We ran r2SCAN+D3(BJ) on TaSn₃S₄Te₄ in #6 and found that its formation energy from the elements is -0.31 eV/atom.
We ran SOGGA on K2HgSiTe4 in P4/nbm (P-42m order with 100% unlike pairs) and found that its formation energy from the elements is -0.48 eV/atom.
We ran WC on AgCdSbSe₂ in #11 (remark: doubtful: it includes the strain energy of another functional's geometry) and found that its formation energy from the elements is -0.09 eV/atom.
When U₂CoPtGe in #26 is calculated with LDA (remark: doubtful: it includes the strain energy of another functional's geometry), the formation energy from the elements is -0.34 eV/atom.
We ran LDA on CoTiCl₆ in #148 (remark: doubtful: it includes the strain energy of another functional's geometry) and found that its formation energy from the elements is -1.26 eV/atom.
We ran MACE-MPA-0 (machine-learned potential) on double perovskite Cs₂CuSbCl₆ and found that its formation energy from the elements is -1.38 eV/atom.
When Pb₃SnS₄ in #12 (ordered, space group C2/m, 46% unlike pairs) is calculated with HSE06, the formation energy from the elements is -0.49 eV/atom.
When ZrSiC₂ in #186 is calculated with LDA, the formation energy from the elements is 0.02 eV/atom.
When Cs4CdZnSn2 in C2/m is calculated with SG4, the formation energy from the elements is -0.15 eV/atom.
We ran RPA@r2SCAN on HfRh₂Cu in #123 and found that its formation energy from the elements is -0.67 eV/atom.
When W₂MoO₆ in #162 is calculated with PBEsol, the formation energy from the elements is -1.92 eV/atom.
We ran vdW-DF on FeNi3Ag in Cmcm (remark: doubtful: it includes the strain energy of another functional's geometry) and found that its formation energy from the elements is 0.23 eV/atom.